DFT results

- AgCu2AsO4 (I-42m): DFT (PBEsol) lowest optical phonon at the zone centre (negative if imaginary) -89.89 cm⁻¹
- Sc4Se3STe2 (C2), +2% biaxial strain in the (010) plane: r2SCAN meta-GGA energy relative to the unstrained cell 7.974 meV/atom, mean in-plane stress, positive in tension 2.340 GPa
- MgBi2O4 (C2/m): optB86b-vdW calculated band gap 2.13 eV
- CuSnS3 (R-3), -2.25% uniaxial strain along [0001], other dimensions held: r²SCAN+D3(BJ) density of states within about 0.2 eV of the Fermi level 0.688 states/eV per atom